Compound	Case	Method	Closest Al(ads)–Ru(surf) contact [Å]	Closest C(ads)–Ru(surf) contact [Å]	Closest O(ads)–Ru(surf) contact [Å]	Longest C-C bond length in the adsorbate [Å]	r_max(Al–O), adsorbate-internal bonds [Å]	r_max(C–O), adsorbate-internal bonds [Å]
Al(acac) adsorbed on Ru(0001)	acac: acetylacetonate	rev-vdW-DF2	2.48	2.23	2.15	1.51	1.84	1.44